At the r²SCAN+rVV10 level, the (20-23) surface of NiAs-type MgTe (P63/mmc) shows a surface energy of 0.56 J/m². At the r²SCAN+D4 level, 1T-PtSe2 shows a modulus of rigidity (G) of 28 GPa and an E-modulus of 68 GPa. At the r²SCAN+rVV10 level, tetragonal GdIn5Ru (#123) shows a volume of 22.7 A^3/atom. At the r²SCAN+rVV10 level, orthorhombic Ag2Y2Zn (#71) shows a volume of 22.1 A^3/atom. At the r2SCAN level, Pb2IrO6 (Pnnm) shows a volume of 14.2 A^3/atom. According to r²SCAN+rVV10, hexagonal BaSn3 (#194) has a modulus of rigidity (G) of 17 GPa and an E-modulus of 44 GPa. At the HSE06 (on a learned potential's structures, which DFT didn't relax again where its forces were small, with any size correction from that potential's own relaxations, and in HSE06's lattice) level, calcite-type BO3Sc shows a HSE06-calculated migration energy E_m of H_i along the easiest route of 0.814 eV. At the r²SCAN+rVV10 level, tetragonal Cu2O4Sr (#88) shows a volume of 11.8 A^3/atom. According to r2SCAN, Rh3Ge2Si (P1) has a volume of 14.3 A^3/atom. According to r2SCAN, cubic perovskite O3RbTa has a calculated electronic band gap of 2.50 eV. According to r2SCAN, a neutral mercury monovacancy in monoclinic AgCuHgS4Si (#7) (mercury chemical potential at its upper limit) has a ΔE_f of 1.01 eV. At the r2SCAN level, trigonal CaGa2H2 (#164) shows an E_f of -0.44 eV atom⁻¹. At the r²SCAN+rVV10 level, the (112) surface of orthorhombic AsMnZr (#62) shows a surface energy of 1.73 J/m². According to HSE06, as a correction to r²SCAN+rVV10, the (010) surface of SbOF (Pbca) has a HSE06 ionisation potential (IP) for the lowest-energy facet of 6.75 eV and an E_vac − E_C (HSE06) of 2.34 eV. At the r2SCAN level, orthorhombic Al2O12W3 shows a bulk modulus of 54 GPa. According to r2SCAN, orthorhombic Mn11Si8 (#62) has a volume of 12.5 A^3/atom. At the PBEsol level, zircon-type BNbO4 shows a net magnetization of 0.00 μB per atom. At the the study of a defect (r²SCAN+rVV10, against HSE06's band edges) level, bromine at an interstitial site in rhombohedral HgMgSSe (#160) shows a formation energy of the defect with the Fermi level at mid-gap, under growth conditions that favour it of 1.98 eV and a formation energy of the interstitial with the Fermi level at midgap, referenced to the pure element of 0.90 eV. At the r²SCAN+rVV10 level, cubic F12P4Pd (#217) shows a crystallographic density D_x of 2.91 g cm⁻³, an energy relative to competing phases of 13 meV atom⁻¹ and a crystal binding energy relative to isolated atoms of 4.18 eV atom⁻¹. According to r²SCAN+rVV10, orthorhombic AlN2Zr4 (#63) has an E_f of -1.33 eV atom⁻¹. At the r2SCAN level, the (331) surface of cubic NbNi2 (#227) shows a work function of 4.21 eV. According to r2SCAN, the (100) surface of tetragonal Ba8O24Ti7Zr (#107) (remark: with the H2O split) has a cation-site H2O adsorption energy of -1.23 eV and a cation-site adsorption energy of H2O relative to that of NH3 of -0.19 eV. At the G0W0@r²SCAN level, BiZrO4 (P-1) shows a calculated QP gap at the G0W0 level of 2.35 eV. According to the study of adsorption in HSE06 (starting from r²SCAN's structures), the (0001) surface of trigonal As2FeO6 (#162) (slab: large) has an adsorption energy E_ads of OH calculated with the HSE06 hybrid functional of 0.01 eV.